Computed values

According to PBEsol, Si<sub>2</sub>CN<sub>4</sub> (No. 41) has a calculated band gap of 4.29 eV. At the MACE-MPA-0 (machine-learned potential) level, HfCuP<sub>2</sub> (No. 129) shows a bulk elastic modulus of 124 GPa. At the PBEsol0 level, ZnAgCuSiSTe<sub>3</sub> (No. 1) (-0.8% isotropic strain within the (001) plane) (remark: doubtful: the k-points may have missed a band edge, or a crossing of bands) shows a calculated band gap of 1.74 eV. At the MACE-MPA-0 (machine-learned potential) level, GaIr<sub>2</sub>Zr (No. 139) (cell parameters taken from TiIr<sub>2</sub>Ga) (remark: without LO-TO splitting) shows an ω<sub>max</sub>(Γ) of 274 cm^-1.